With RPBE//rev-vdW-DF2, we obtain for Rh(EtCp)(chd) adsorbed on Rh(211) precovered with 11.2 H per nm² (1.78 nm² cell, chd: 1,3-cyclohexadiene) (remark: the same calculation in rev-vdW-DF2 missed its lab check on clean surfaces; an adsorbate's ring lies on the surface, and has nearly left its metal; it binds differently on the clean surface) an adsorption energy difference from the bare surface (positive if weaker) of 0.90 eV.
With RPBE//rev-vdW-DF2, we obtain for AlH(CH3)2 adsorbed on Al/Sc-terminated Al3Sc(111) precovered with 2.5 (MeCp) per nm² (slab cell with a surface area of 2.03 nm²) (remark: the same calculation in rev-vdW-DF2 missed its lab check on clean surfaces; the surface itself rearranges; the layer rearranges into a higher form than its reference, and a lower one may exist; an adsorbed state may be short-lived; may include a further rebuilding of the surface; the clean surface's cell may differ in width) an adsorption energy difference from the bare surface (positive if weaker) of 0.94 eV.
Calculations on Ni(CH2CHCH2)Cp adsorbed on Ni/Si-terminated NiSi(111) precovered with 7.8 Ni per nm² (slab cell with a surface area of 1.16 nm²) with rev-vdW-DF2 (remark: this method missed its lab check on clean surfaces; it binds differently on the clean surface) yield an adsorption energy difference from the bare surface (positive if weaker) of -1.75 eV.
With optB88-vdW//rev-vdW-DF2, we obtain for AlH(CH3) adsorbed on Al-terminated θ-CuAl2(001) precovered with 2.2 Me-amd per nm² (1.83 nm² cell, Me-amd: N,N'-dimethylacetamidinate) (remark: the same calculation in rev-vdW-DF2 missed its lab check on clean surfaces; the layer has a lower arrangement that the search missed; the clean surface's cell may differ in width) an adsorption energy difference from the bare surface (positive if weaker) of -0.22 eV.
Calculations on SiH3SiH2 adsorbed on Ni-terminated δ-Ni2Si(100) (axes b < a < c) precovered with 5.7 Cl per nm² (1.05 nm² cell) with RPBE//rev-vdW-DF2 (remark: the same calculation in rev-vdW-DF2 missed its lab check on clean surfaces; the layer rearranges into a higher form than its reference, and a lower one may exist; an adsorbate has partly split; a bond is so stretched that an adsorbate may be little more than its pieces) yield an adsorption energy difference from the bare surface (positive if weaker) of 1.68 eV.
With r2SCAN+rVV10//rev-vdW-DF2, we obtain for TiI4 adsorbed on Al-terminated γ-TiAl(110) precovered with 17.5 Al per nm² (slab cell with a surface area of 1.37 nm²) (remark: the same calculation in rev-vdW-DF2 missed its lab check on clean surfaces; the energy of spin polarization is rev-vdW-DF2's; an adsorbed state may be short-lived; it may split as it lands; the slab's lower magnetic state isn't used; it binds differently on the clean surface) an adsorption energy difference from the bare surface (positive if weaker) of -1.32 eV.
Calculations on CH3CH2OH adsorbed on Ru(0001) precovered with hexafluoroacetylacetonate at 1.3 per nm² (1.59 nm² cell, hfac: hexafluoroacetylacetonate) with RPBE//rev-vdW-DF2 (remark: the same calculation in rev-vdW-DF2 missed its lab check on clean surfaces; the clean surface's cell may differ in width) yield an adsorption energy difference from the bare surface (positive if weaker) of -0.30 eV.
With rev-vdW-DF2, we obtain for NH3 adsorbed on Ir(211) precovered with hexafluoroacetylacetonate at 1.6 per nm² (1.82 nm² cell, hfac: hexafluoroacetylacetonate) (remark: this method missed its lab check on clean surfaces; the clean surface's cell may differ in width) an adsorption energy difference from the bare surface (positive if weaker) of -0.35 eV.
Calculations on TaCl5 adsorbed on Al-terminated Al3Ta(110) precovered with 5.0 C2H5 per nm² (1.4 nm² cell) with optB88-vdW//rev-vdW-DF2 (remark: the same calculation in rev-vdW-DF2 missed its lab check on clean surfaces; it binds differently on the clean surface) yield an adsorption energy difference from the bare surface (positive if weaker) of 1.74 eV.
With r2SCAN+rVV10//rev-vdW-DF2, we obtain for MoO2I2 adsorbed on Mo(321) precovered with 12.6 NH per nm² (1.11 nm² cell) (remark: the same calculation in rev-vdW-DF2 missed its lab check on clean surfaces; it may split as it lands; the clean surface was searched harder than the layer) an adsorption energy difference from the bare surface (positive if weaker) of 3.17 eV.
Calculations on Mo((CH3)3CN)2(N(CH3)2)2 adsorbed on Si-terminated tetragonal MoSi2(112) precovered with 3.6 I per nm² (slab cell with a surface area of 1.65 nm²) with rev-vdW-DF2 (remark: this method missed its lab check on clean surfaces; it binds differently on the clean surface) yield an adsorption energy difference from the bare surface (positive if weaker) of 0.45 eV.
With rev-vdW-DF2, we obtain for SiHI2 on Si-terminated tetragonal WSi2(112) with 6.4 preadsorbed Br atoms per nm² (slab cell with a surface area of 1.24 nm²) (remark: this method missed its lab check on clean surfaces; the surface itself rearranges; the layer rearranges into a higher form than its reference, and a lower one may exist; an adsorbed state may be short-lived; the layer has a lower arrangement that the search missed) an adsorption energy difference from the bare surface (positive if weaker) of 1.21 eV.
With optB88-vdW//rev-vdW-DF2, we obtain for H2 adsorbed on Ru/Si-terminated CsCl-type RuSi(110) precovered with 6.2 P per nm² (0.97 nm² cell) (remark: the same calculation in rev-vdW-DF2 missed its lab check on clean surfaces; it binds differently on the clean surface) an adsorption energy difference from the bare surface (positive if weaker) of 0.16 eV.
With optB88-vdW//rev-vdW-DF2, we obtain for SiH4 adsorbed on Si-terminated IrSi(011) (axes b < a < c) precovered with 4.4 PF3 per nm² (slab cell with a surface area of 1.57 nm²) (remark: the same calculation in rev-vdW-DF2 missed its lab check on clean surfaces; an adsorbed state may be short-lived) an adsorption energy difference from the bare surface (positive if weaker) of -0.07 eV.
Calculations on SiHCl3 adsorbed on Si-terminated MnP-type RhSi(011) (axes b < a < c) precovered with 10.1 F per nm² (1.58 nm² cell) with r2SCAN+rVV10//rev-vdW-DF2 (remark: the same calculation in rev-vdW-DF2 missed its lab check on clean surfaces; the surface itself rearranges; the layer rearranges into a lower form than its reference; may include a further rebuilding of the surface; it binds differently on the clean surface) yield an adsorption energy difference from the bare surface (positive if weaker) of -0.02 eV.
Calculations on MoBr4 on the N(CH3)2-modified Mo3Si(110) slab (silicon termination, initial N(CH3)2 surface density 3.7 per nm²) (slab cell with a surface area of 1.35 nm²) with r2SCAN+rVV10//rev-vdW-DF2 (remark: the same calculation in rev-vdW-DF2 missed its lab check on clean surfaces; the layer rearranges into a higher form than its reference, and a lower one may exist; it may split as it lands; the search may have missed a lower arrangement of the layer) yield an adsorption energy difference from the bare surface (positive if weaker) of 1.14 eV.
With rev-vdW-DF2, we obtain for H adatom on H-precovered (16.1 per nm²), Al-terminated RuAl(100) (slab cell with a surface area of 1.61 nm²) (remark: this method missed its lab check on clean surfaces; the layer rearranges into a higher form than its reference, and a lower one may exist; the clean surface's cell may differ in width) an adsorption energy difference from the bare surface (positive if weaker) of -0.08 eV.
Calculations on SiH3Cl adsorbed on the Si-terminated TaSi2(10-12) surface pre-covered by 15.7 F nm⁻² (slab cell with a surface area of 1.53 nm²) with r2SCAN+rVV10//rev-vdW-DF2 (remark: the same calculation in rev-vdW-DF2 missed its lab check on clean surfaces; the surface itself rearranges; the layer rearranges into a lower form than its reference; an adsorbed state may be short-lived; it may split as it lands; the layer has a lower arrangement that the search missed; the search may have missed a lower arrangement of the layer; may include a further rebuilding of the surface; it binds differently on the clean surface) yield an adsorption energy difference from the bare surface (positive if weaker) of 0.64 eV.
Calculations on Co(acac)3 adsorbed on Co/Si-terminated CoSi(100) precovered with 5.1 Cl per nm² (1.56 nm² cell, acac: acetylacetonate) with optB88-vdW//rev-vdW-DF2 (remark: the same calculation in rev-vdW-DF2 missed its lab check on clean surfaces; it binds differently on the clean surface) yield an adsorption energy difference from the bare surface (positive if weaker) of 1.36 eV.
Calculations on Ti(CH3)Cl3 adsorbed on silicon-terminated C54-TiSi2(111) after deposition of 8.8 at./nm² of silicon (slab cell with a surface area of 1.36 nm²) with r2SCAN+rVV10//rev-vdW-DF2 (remark: the same calculation in rev-vdW-DF2 missed its lab check on clean surfaces; an adsorbed state may be short-lived) yield an adsorption energy difference from the bare surface (positive if weaker) of 0.59 eV.
Calculations on AlClI2(ads) on (Al,Co)-terminated CoAl(110) with Cl preadsorbed at 6.6 nm⁻² (slab cell with a surface area of 0.91 nm²) with r2SCAN+rVV10//rev-vdW-DF2 (remark: the same calculation in rev-vdW-DF2 missed its lab check on clean surfaces; the energy of spin polarization is rev-vdW-DF2's; the layer rearranges into a higher form than its reference, and a lower one may exist; an adsorbate has partly split; an adsorbed state may be short-lived; the slab's lower magnetic state isn't used) yield an adsorption energy difference from the bare surface (positive if weaker) of 2.85 eV.
Calculations on SiHCl3 on the Si-terminated CoSi2(111) surface bearing 3.4 acetylacetonate ligands per nm² (1.49 nm² cell, acac: acetylacetonate) with optB88-vdW//rev-vdW-DF2 (remark: the same calculation in rev-vdW-DF2 missed its lab check on clean surfaces; the layer rearranges into a lower form than its reference; the layer has a lower arrangement that the search missed; the clean surface's cell may differ in width) yield an adsorption energy difference from the bare surface (positive if weaker) of 0.03 eV.
Calculations on Al(CH3)3 on the Al/Rh-terminated (110) surface of RhAl at an initial CH3 coverage of 7.9 nm⁻² (slab cell with a surface area of 1.01 nm²) with r2SCAN+rVV10//rev-vdW-DF2 (remark: the same calculation in rev-vdW-DF2 missed its lab check on clean surfaces; an adsorbed state may be short-lived; it binds differently on the clean surface) yield an adsorption energy difference from the bare surface (positive if weaker) of 1.04 eV.
With rev-vdW-DF2, we obtain for Ni(CH2CHCH2)2 on the CH2CHCH2-modified NiSi2(111) slab (silicon termination, initial CH2CHCH2 surface density 5.2 per nm²) (slab cell with a surface area of 1.15 nm²) (remark: this method missed its lab check on clean surfaces; the surface itself rearranges; it may split as it lands; the layer has a lower arrangement that the search missed; the search may have missed a lower arrangement of the layer; it binds differently on the clean surface) an adsorption energy difference from the bare surface (positive if weaker) of 2.31 eV.